Calculated properties

DFT (r2SCAN) predicts that Sr on Hf's site next to Sr on Hf's site in monoclinic HfO2 [P21/c] has a metastable transition level above valence band (-3/-4) of 1.13 eV.